DFT results

Compound	Case	Method	Density of states within about 0.4 eV of the Fermi level [states/eV per atom]
stage-2 lithiated graphite (LiC12)	+2.4% uniaxial strain along [1-100]	vdW-DF-C09	0.129